According to r2SCAN meta-GGA, V2Ir9Cu (space group P4/mmm) has a ΔH_f of -0.32 eV per atom.

According to r2SCAN meta-GGA, the lanthanum nickel silver arsenide La₂Ni₃AgAs₄ (space group P4̄m2, #115) has a ΔH_f of -0.84 eV per atom.